DFT results

When N3 Na1 Zr2 [C2/m] is calculated with r2SCAN, the shear modulus is 132 GPa and the Young's modulus is 316 GPa.

When copper is calculated with r2SCAN, the shear modulus is 58 GPa and the Young's modulus is 155 GPa. When Cu (Fm-3m) is measured, the shear modulus is 45 GPa (fcc) and the Young's modulus is 117 GPa (hard temper).

We ran r2SCAN on H1 K2 O4 Ta1 [Cm] and found that its shear modulus is 40.9 GPa and its Young's modulus is 102 GPa.

We ran r2SCAN on potassium pentafluorotellurate(IV) [Pbcm] and found that its shear modulus is 9 GPa and its Young's modulus is 23 GPa.

We ran r2SCAN on dirhodium trioxide [Pbcn] and found that its shear modulus is 124 GPa and its Young's modulus is 320 GPa.

When Al1 Na1 Si3 [I4mm] is calculated with PBEsol, the shear modulus is 14 GPa and the Young's modulus is 40 GPa.

When Ho3 O3 Sb1 [C2/m] is calculated with r2SCAN, the shear modulus is 51 GPa and the Young's modulus is 133 GPa.

When Ag1 In2 Na2 Pd3 [P-4m2] is calculated with r2SCAN, the shear modulus is 16.8 GPa and the Young's modulus is 47.3 GPa.